With DFT (PBEsol), we obtain for KNa2P [No. 59] a formation energy of -0.28 eV per atom.
Calculations on silica (SiO2) [No. 227] with SevenNet-0 (machine-learned potential) yield a formation energy of -2.83 eV per atom. Measurements on it find a formation enthalpy of -216.1 kcal/mol (β-cristobalite, 298 K).
Calculations on Ti2Al2WRu3 [P4mm] with DFT (PBEsol) yield a formation energy of -0.48 eV per atom.
With DFT (r2SCAN), we obtain for InAl2C [R-3m] a formation energy of -0.04 eV per atom.
With DFT (r2SCAN), we obtain for BaCaAg2As2 [No. 164] a formation energy of -0.91 eV per atom.
With DFT (PBEsol), we obtain for SrC6 [No. 221] a formation energy of 1.87 eV per atom.
With MS-PBEl, we obtain for Cs2HAuI6 [I4/mmm] (remark: doubtful: it includes the strain energy of another functional's geometry) a formation energy of -0.74 eV per atom.
Calculations on MoMnCu6 [No. 187] with hybrid DFT (HSE06) (remark: not the ground state) yield a formation energy of 0.25 eV per atom.
Calculations on Hf5Pb [Cmmm] with hybrid DFT (HSE06) yield a formation energy of -0.05 eV per atom.
With DFT (r2SCAN), we obtain for SrNiPdSn [No. 187] a formation energy of -0.52 eV per atom.
Calculations on AgCd2GaS2Se2 [No. 8] with SevenNet-0+D3(BJ) (machine-learned potential) yield a formation energy of -0.50 eV per atom.
Calculations on C2H12F6N6Ti [C2/m] with r2SCAN+rVV10 yield a formation energy of -1.24 eV per atom.
Calculations on Sc5PAs4 [Immm] with PET-MAD-S 1.6 (machine-learned potential) yield a formation energy of -1.62 eV per atom.
With MACE-MPA-0 (machine-learned potential), we obtain for Ni6CoSi7 [No. 123] a formation energy of -0.30 eV per atom.
With PET-OMat-S (machine-learned potential), we obtain for Cs4Hg4Tl4BiSb3 [No. 160] a formation energy of -0.21 eV per atom.
Calculations on SrCdH4F8 [No. 22] with DFT (r2SCAN) yield a formation energy of -2.42 eV per atom.